DFT results

When B3As2Sb [I-4m2] (at 2.5 GPa) is calculated with DFT-r2SCAN, the relative volume change is -1.882 %.
We ran DFT-r2SCAN on ScInAl2N4 [R-3m] (at 10 GPa) and found that its relative volume change is -3.898 %.
When V2Pd [P4/nmm] (at 6 GPa) is calculated with DFT-r2SCAN, the relative volume change is -2.893 %.
When magnesium telluride [P4₂/mnm] (pressure: 1.5 GPa) is calculated with DFT-r2SCAN, the relative volume change is -4.223 %.
When SiGe [P-6m2] (at 1.5 GPa) is calculated with DFT-r2SCAN, the relative volume change is -1.679 %.
When MgAs₂ [I4₁22] (pressure: 2 GPa) is calculated with DFT-r2SCAN, the relative volume change is -4.197 %.
When dimanganese nitride [P6₃/mmc] (pressure: 6 GPa) is calculated with DFT-r2SCAN, the relative volume change is -1.668 %.
We ran DFT-r2SCAN on CoNiGe₄ [R3̄m] (pressure: 2.5 GPa) and found that its relative volume change is -1.815 %.
When MgZnSe₂ [P4̄m2] (pressure: 3 GPa) is calculated with DFT-r2SCAN, the relative volume change is -4.539 %.
We ran DFT-r2SCAN on Al₄PAs₃ [R3m] (pressure: 2 GPa) and found that its relative volume change is -2.351 %.
When LaCoAl5 [P4/mmm] (at 1.5 GPa) is calculated with DFT-r2SCAN, the relative volume change is -1.628 %.
We ran HSE06+D3 on InGaSe₂ [P3m1] (pressure: 1 GPa) and found that its relative volume change is -4.003 %.
When Al₂NP [R3m] (pressure: 2.5 GPa) is calculated with DFT-r2SCAN, the relative volume change is -1.952 %.
When LiNbO3-type lithium tantalate (pressure: 15 GPa) is calculated with DFT-r2SCAN, the relative volume change is -8.819 %.
We ran DFT-HSE06 on B₂NP [P4̄m2] (pressure: 2 GPa) and found that its relative volume change is -0.813 %.
We ran DFT-HSE06 on K₂BaTa₂O₇ [I4/mmm] (pressure: 4 GPa) and found that its relative volume change is -3.432 %.
We ran DFT-r2SCAN on Cr₂Mn₃Al [P4/mmm] (pressure: 10 GPa) and found that its relative volume change is -3.616 %.
We ran DFT-r2SCAN on HfCoNiSi₃ [R3m] (pressure: 2 GPa) and found that its relative volume change is -1.146 %.
When Re3Si4 [I4/mmm] (at 16 GPa) is calculated with DFT-r2SCAN, the relative volume change is -5.074 %.
When SrCaPt3Zn [R3m] (at 5 GPa) is calculated with DFT-r2SCAN, the relative volume change is -3.886 %.
When TiMnTe4 [P-3m1] (at 2 GPa) is calculated with r²SCAN+rVV10, the relative volume change is -5.598 %.
When 2H-tungsten disulfide (pressure: 2 GPa) is calculated with r²SCAN+D3(BJ), the relative volume change is -3.512 %.
We ran DFT-r2SCAN on InGa₂P₂As [I4̄m2] (pressure: 2 GPa) and found that its relative volume change is -2.443 %.
We ran DFT-PBEsol on CaMg₂Sb₂ [P3̄m1] (pressure: 2 GPa) and found that its relative volume change is -4.226 %.